DFT results

spinel MgCo2O4; r2SCAN + SOC; SOC-induced valence-band spin splitting: 0.00 meV; k-linear spin-splitting coefficient of the valence band: 0.00 eV Å; SOC-induced conduction-band spin splitting: 0.00 meV; coefficient α of the linear-in-k spin splitting in the conduction band: 0.00 eV Å
Na2Tl (C222_1); DFT-r2SCAN; total DOS at the Fermi energy calculated with SOC: 0.16 per eV per atom
NdCoGe (P4/nmm); DFT-r2SCAN; ε_2^inter(0.5 eV): 43; ε_2^inter(0.75 eV): 31; ε_2^inter(1 eV): 28; ε_2^inter(1.25 eV): 23; ε_2^inter(1.5 eV): 17; ε_2^inter(2 eV): 14
Ag2Au4In3 (C2/m); DFT-r2SCAN; stiffness matrix element C46: -3.8 GPa